Simulation summary

[r2SCAN+rVV10] Cd2Ge2SbAs3 (C2), (310) surface: γ_surf = 0.73 J m⁻²
[r2SCAN] Pb16AuZr12Ti3O48 (P1): E_f = -2.52 eV per atom
[the study of a defect (r2SCAN, against HSE06's band edges)] tetragonal InAlP2 (No. 115), Cl interstitial (Cl_i): energy of formation of the defect with the Fermi energy at the gap centre, in the growth limit that favours it = 3.34 eV, formation energy of the interstitial with the Fermi level at midgap, referenced to the pure element = 1.46 eV
[r2SCAN] CaAl2Si2-type BaMg2As2: calculated energy band gap = 1.44 eV
[r2SCAN] hexagonal DyPdTl (No. 189) (remark: 4f moments left out): magnetic moment per atom = 0.00 μB/atom
[r2SCAN] ZrNbC2 (R-3m): K0 = 271 GPa
[r2SCAN] orthorhombic CaVO3, (100) surface plane: work function = 4.09 eV
[r2SCAN] hexagonal Hf2Si (No. 194): K0 = 139 GPa
[r2SCAN] tetragonal Cu2InGaS4 (No. 82): K0 = 79 GPa
[r2SCAN+rVV10] CrTeCl (Pmmn): ρ = 4.87 g/cm^3, energy relative to competing phases = 41 meV/atom, cohesive energy per atom = 3.44 eV per atom, DOS at the Fermi level = 0.21 per eV per atom
[r2SCAN] monoclinic V8GaC4 (No. 12), Pt as a dilute alloying solute: solution energy of Pt on the Ga site = -1.43 eV, heat of solution of platinum on the gallium sublattice at the solubility limit = -0.40 eV, volume change per Pt atom substituting for Ga = -0.5 Å3
[r2SCAN] Zr2Nb3Re (R-3m), (02-21) surface: γ_surf = 2.32 J m⁻²
[r2SCAN] orthorhombic Ba3Pt (No. 65): magnetic moment per atom = 0.00 μB/atom
[PBE0] Ca2ZrO4 (Pbam): calculated direct band gap = 6.26 eV, ρ = 4.22 g/cm^3, energy relative to competing phases = -8 meV/atom
[r2SCAN+rVV10] triclinic Hg3Cd8FeTe12 (No. 1), (100) surface plane (remark: may be polar): γ_surf = 0.49 J m⁻²
[PBEsol] tetragonal ThGa2 (No. 141): ρ = 9.54 g/cm^3, energy relative to competing phases = -71 meV/atom, DOS at the Fermi level = 0.13 per eV per atom